the interface between Ca0.5Zr0.5O1.09N0.27 and 4H-SiC was studied in r²SCAN (remark: a learned potential made the glass), where its dielectric film density equals 4.04 g/cm3 and its ε_inf (insulator) equals 4.20.

Within r²SCAN, the interface between Ta0.7Sc0.3O2.2 and 4H-SiC (remark: a learned potential made the glass) is found to have a dielectric film density of 6.11 g/cm3 and an ε_inf (insulator) of 3.79.